Calculated properties

PW6B95-D3(BJ)//ωB97X-D3(BJ) predicts that the bimolecular gas-phase exchange Ti(CH₃)Cl₃ + Zn(C₂H₅)₂ → Ti(C₂H₅)(CH₃)Cl₂ + Zn(C₂H₅)Cl (remark: not checked against measurements; the saddle lies below the separated products; part of the path wasn't followed, so the barrier may be higher) has a ΔH‡(298 K) from separated reactants on the singlet surface of -7.8 kJ/mol.

RPBE//rev-vdW-DF2 gives the elementary step acac* + H₂O₂* -> Hacac* + OOH* on the Ni(111) surface (Hacac: acetylacetone (enol), acac: acetylacetonate) (remark: only an estimate, as no saddle converged; a reactant or product has no intact minimum) an E_TS − E_IS, with the reactants adsorbed separately as the initial state of 0.57 eV.

rev-vdW-DF2 predicts that the reaction RuO(EtCp)* → RuO* + (EtCp)* on Ru(10-11) (remark: this method puts whole depositions too far uphill) has a ΔE_rxn (species adsorbed separately) of -0.37 eV.

HSE06 hybrid DFT gives the silver–aluminum complex (Ag_Zn–Al_Zn) in zinc monoxide (charge +1, spin 1/2, about C1 symmetry, nucleus: O with 3 Zn at 1.95 to 1.97 Å and 1 Ag at 2.10 Å, 2.1 Å from the atom with the most spin) a N_p↑ − N_p↓ in the atom's PAW sphere of 0.127 electrons.

RPBE ΔSCF on r2SCAN+rVV10 geometries gives a surface Si atom (bonded to 4 Co and 3 Si, and to Hf of the adsorbate; 1.5 Å below the adsorbate-free surface's top heavy atom) beside reacted HfI4 (split into HfI3 (on Co and Si) and I (on Co and Si)) on bare CoSi2(111), ending in a Si-Co-Si trilayer (coverage 0.91 per nm²) (remark: its lab check passed, but had no case like this; other products may be lower) a Si 2p3/2 binding energy (referenced to the Fermi level, calibrated to one measured line) of 99.42 eV and a Si 2p3/2 chemical shift referenced to the substrate's own Si 2p3/2 line of -0.08 eV.

TASK predicts that substitutional C on the Si site with added H near the Si₃N₄/Si(001) interface (3.8 Å into the Si from interface 1) (remark: one site in one model; shallow levels aren't counted) has an equilibrium charge state at E_F = E_VBM of Si of 1 e and a stable defect charge at the n-type limit of the Si gap (E_F = E_CBM) of -1 e.

RPBE on rescaled r2SCAN geometries predicts that sulfur trapped by the nitrogen vacancy in tungsten mononitride in #221 (S next to 4 W and 8 N, including the vacancy's formation, S taken from S2 gas, removed N referred to the pure element) (remark: not checked against measurements) has a solution energy E_sol excluding zero-point energy of 1.72 eV and a solution energy E_sol with r²SCAN ZPE of 1.77 eV.

r2SCAN+rVV10 predicts that the reaction Si-C + HCl → Si-Cl + H-C of one molecule with one Si-C bond in amorphous SiOCN with 11% H (modelled as Si40O40N18C10H14) (at one 1.88 Å bond picked as typical, with the attacked Si bonded to 2 O, 1 N and 1 C, and the leaving C to 4 Si at angles of 105°, 111° and 122° to the bond, with the molecule beside it, before it reacts) (remark: the glass is a bond-switching model) has a Bader atomic charge Q of the attacked silicon centre of 3.06 e, a QTAIM charge of the leaving C atom of -2.73 e, a partial charge (Bader) on the molecule's Cl of -0.44 e and a net atomic charge of the transferred H from Bader analysis of 0.41 e.

HSE06 on r2SCAN geometries gives an O atom (neighbours Ga at 1.86 Å (which has 3 O), Ga at 1.89 Å (4 O), Ga at 1.93 Å (4 O); 3.22 Å from the defect) at an O vacancy with one H 3.0 Å away (charge 0; as a hydroxyl; the missing O was bonded to 1 In and 2 Ga; the metals nearest to the vacant site are Ga at 1.4 Å, In at 1.7 Å, Ga at 1.7 Å, Ga at 3.3 Å and Ga at 3.4 Å) in amorphous In-Ga-Zn oxide (In:Ga:Zn = 1:4:1) (remark: a learned potential made the glass; it may ionize in a larger cell) an integrated s spin density within the atom's PAW sphere of 0.013 electrons and a n_p↑ − n_p↓ within the atomic PAW sphere of 0.032 electrons.

PBEsol ΔSCF on r2SCAN+rVV10 geometries gives an Al atom (bonded to O and 2 C, and to O of the surface) of intact adsorbed AlMe2(OiPr) on pristine (001) facet of m-HfO₂ (coverage 0.95 per nm²) (remark: its lab check passed, but had no case like this; the surface is metastable, as it has a lower form; its calibration, in a metal, may not carry over; at best metastable, as a reacted form is lower; a bond of the surface opens) an Al 2p3/2 core-level binding energy (CLBE, from the surface's pre-adsorption vacuum level, aligned to one measured peak) of 78.35 eV.

LAK on r2SCAN geometries gives a Ga atom (neighbours O at 1.82, 1.87, 1.88, 2.08 and 2.28 Å; nearest metal Zn at 2.90 Å; 2.42 Å from the defect) at interstitial H (charge +1; as a hydroxyl; nearest metals Zn at 2.4 Å, Ga at 2.4 Å, Zn at 2.4 Å, Ga at 2.6 Å and Zn at 3.0 Å) in amorphous GaZnO_x (Ga/Zn = 1/1) (remark: such values missed their lab check; a learned potential made the glass) a C_Q(⁷¹Ga) of 26.2 MHz and a quadrupolar asymmetry of 0.29.

HSE06 hybrid DFT gives Ga on Si's site near the interface of SiO2 on the polar faces of GaN (5.7 Å into the amorphous SiO2 from interface 2, the N face, (000-1), of GaN against SiO2, at a site bonded to 4 O) (remark: one site in one model; this method missed its lab check) a 17O isotropic hyperfine interaction at the main spin-bearing atom, charge state 0 of -48.2 MHz.

RPBE on rescaled PBEsol geometries gives the (20-23) surface of Co in P63/mmc (unreconstructed, terrace ending in a close pair of planes, vicinal to (10-11), second lowest-energy edge termination in PBEsol, whose least coordinated atom is Co with 7 neighbours) (remark: not checked against measurements) a work function φ of 4.44 eV. In experiments on Co (phase not stated), the work function is 5 eV (clean surface in vacuum).

r2SCAN meta-GGA gives a Zn atom (bonded to 4 O; 3.69 Å from the defect) at an O vacancy holding two H (charge +2; as one H on metal and a hydroxyl; the missing O was bonded to 1 In and 3 Zn; nearest metals Zn at 1.9 Å, Zn at 2.0 Å, In at 2.2 Å, Zn at 2.2 Å and Zn at 2.8 Å) in amorphous InZnO_x (In/Zn = 1/2) (remark: such values missed their lab check; a learned potential made the glass) a nuclear quadrupole coupling constant C_Q of ⁶⁷Zn of 10.2 MHz and a quadrupolar asymmetry of 0.81.

r2SCAN+rVV10 predicts that the reaction Ta-O + H2S → Ta-SH + H-O of one molecule with one Ta-O bond in amorphous-phase Ta₂O₅ (at one 1.87 Å bond picked as typical, with the attacked Ta bonded to 6 O, and the leaving O to 2 Ta at an angle of 135° to the bond) (remark: a learned potential made the glass; other bonds change too; the molecule splits at another bond first; the attacked bond doesn't fully break) has a ZPE correction to ΔE_rxn (relative to the separated gas molecule and glass) of 0.21 eV.

RPBE on rescaled r2SCAN geometries predicts that hydrogen trapped by the nickel vacancy in nickel disilicide in #225 (remark: not checked against measurements) has a common logarithm of the vacancy content per matrix atom that puts half of the H in H–vacancy complexes at 100 °C of -10.0, a common logarithm of the vacancy content per matrix atom that puts half of the H in H–vacancy complexes at 400 °C of -5.6 and a common logarithm of the vacancy content per matrix atom that puts half of the H in H–vacancy complexes at 800 °C of -3.6.

PBEsol on r2SCAN geometries gives rhodium diffusion by exchange with a vacancy in metallic silver in #225 (on Ag's site, paired with a vacancy of Ag) (remark: the same calculation in r2SCAN missed its lab check on differences between solutes) a Q with thermal equilibrium vacancies of 2.29 eV and an extrinsic diffusion activation energy (fixed vacancy concentration) of 1.30 eV.

HSE06 hybrid DFT gives interstitial-type O defect near the interface of a monoclinic HfO₂(001) layer on non-crystalline SiO₂ (5.1 Å into the monoclinic HfO2 from interface 2, bonded to 3 Hf + 1 O at charge +2, bonded to 3 Hf at charge -2, Fermi level at the VBM of monoclinic HfO2, against O2 molecules) (remark: one site in one model; not checked against measurements) a defect formation energy in charge state +1 of 0.73 eV.

rev-vdW-DF2 gives adsorbed SiCl₃ on Si-terminated Mo₃Si(110) carrying 14.8 pre-adsorbed F per nm² (1.35 nm² cell) (remark: the surface itself rearranges; the layer rearranges into a higher form than its reference, and a lower one may exist; the layer has a lower arrangement that the search missed; may include a further rebuilding of the surface) a shortest silicon-silicon bond from adsorbate to surface of 2.41 Å, a minimum bond length from adsorbed-species chlorine to surface molybdenum of 2.57 Å and a max. Cl-Si bond length (adsorbate) of 2.21 Å.

r2SCAN meta-GGA predicts that an O atom (bonded to 4 Zn; 3.70 Å from the defect) at an O vacancy with one H 3.7 Å away (charge +1; as H on metal; the missing O was bonded to 3 In and 2 Zn; the metals nearest to the vacant site are Zn at 2.2 Å, In at 2.2 Å, In at 2.3 Å, In at 2.5 Å and Zn at 2.5 Å) in amorphous In-Ga-Zn oxide (In:Ga:Zn = 2:1:3) (remark: such values missed their lab check; a learned potential made the glass; the sign means little, as η is near 1) has a ¹⁷O NMR quadrupolar coupling parameter C_Q of -1.86 MHz and a quadrupolar asymmetry of 0.97.

HSE06 hybrid DFT predicts that Ga on Zr's site next to N on O's site in monoclinic ZrO2 in P21/c (in its lowest form at each charge) (remark: not checked against measurements) has a charge-state +4 relaxation volume, Fermi level pinned to the valence band edge of 8.8 Å3, a relaxation volume of the defect with charge +4, electron chemical potential at the CBM of 6.5 Å3, a strain derivative of the defect formation energy, dE_f/dε, for biaxial tension in the (001) plane, q = +4, E_F at the VBM of -47 meV/% and a dE^f/dε under [100] uniaxial tension, charge state +4, E_F = E_V of 49 meV/%.

r2SCAN+rVV10//rev-vdW-DF2 predicts that the Al(CH₃)₂Cl/IrAl(110) adsorption system (Al/Ir-terminated, precovered with 15.6 Ir atoms nm⁻²) (1.02 nm² cell) (remark: the same calculation in rev-vdW-DF2 missed its lab check on clean surfaces; a bond is so stretched that an adsorbate may be little more than its pieces; an adsorbed state may be short-lived; it may split as it lands) has an adsorption energy, with more negative values meaning stronger binding of -2.87 eV and a change in adsorption energy relative to the clean surface (positive = weaker binding) of -0.67 eV.

LAK on r2SCAN geometries gives an O atom (bonded to 3 In and 1 Zn; 2.99 Å from the defect) at interstitial H (charge -1; as a hydroxyl; nearest metals Zn at 2.4 Å, Zn at 2.7 Å, In at 2.7 Å, In at 2.9 Å and In at 2.9 Å) in amorphous In-Ga-Zn oxide (In:Ga:Zn = 3:1:1) (remark: such values missed their lab check; a learned potential made the glass; metals trap two of the electrons, and in HSE06 such forms are almost never as stable as charge +1; includes a lasting rearrangement of the glass) a ¹⁷O NMR quadrupolar coupling parameter C_Q of 2.27 MHz.

HSE06 hybrid DFT predicts that boron on the aluminum site (B_Al) in ordered AlSb₀.₇₅As₀.₂₅ in #215 (an ordered alloy) has a sole stable charge state of 0.00 e.